crystal; case; functional; remark; isotropic ⁷³Ge hyperfine coupling a [MHz]; axial ⁷³Ge hyperfine coupling b (A∥ = a + 2b) [MHz]
zinc-blende Si₀.₅Ge₀.₅; vacancy on the Si sublattice (VSi), an ordered alloy, charge -2, spin 1, about C3v symmetry, nucleus: Ge with 3 Si at 2.41 to 2.44 Å, with the most spin, mean of 3 alike; HSE06; "the ground state is unsure; the isotropic part lacks core polarization"; -111; -6.50